First-principles data

| Crystal | Space group | System | Method | Result |
|---|---|---|---|---|
| Co2 Fe1 Ni2 | R3̄m | (0001) face, 10.1 Å film | GGA-PBEsol | surface energy 2.8 J/m² |
| ferropseudobrookite (ferrous dititanate) | - | - | PBEsol+SOC | calculated band gap 0.0 eV |